Pt2AuCrO6 (space group C2/m) by r²SCAN+U -> bulk modulus 105 GPa
Rh7PdZn6Te (space group P3m1) by r2SCAN meta-GGA -> bulk modulus 182 GPa
Li2Si4O9 (space group P21/c) by r2SCAN meta-GGA -> bulk modulus 60 GPa
ordered Ga1.75Al0.25O3 (space group No. 2) by r2SCAN meta-GGA -> bulk modulus 185 GPa
Na2Pt(OH)6 (space group No. 147) by r²SCAN+rVV10 -> bulk modulus 39 GPa
CsTi11Bi3 (space group No. 164) by r²SCAN+rVV10 -> bulk modulus 53 GPa
Sr7GdMn8Se8O48 (space group No. 1) by r²SCAN+U -> bulk modulus 104 GPa
SrSc39O5N35 (space group No. 83) by r2SCAN meta-GGA -> bulk modulus 206 GPa
Fe6CuAlC (space group No. 216) by r2SCAN meta-GGA -> bulk modulus 163 GPa
CuBeAlSiPN5 (space group No. 20) by r2SCAN meta-GGA -> bulk modulus 228 GPa
Ca2YAu2O4Cl (space group No. 164) by r2SCAN meta-GGA -> bulk modulus 84 GPa
Cr2TiN2H (space group No. 164) by DFT (PBEsol) -> bulk modulus 298 GPa